Computed values

compound	symmetry	system	theory	surface formation energy [J m-2]
MoSi2 (molybdenum disilicide)	#62	(0 0 1) surface plane, 16.7-Å-thick slab	PET-OMAD-S (machine-learned potential)	2.71
MgAg2Zn	Fm-3m	(110) surface, 6.8 Å film	MACE-MPA-0 (machine-learned potential)	0.77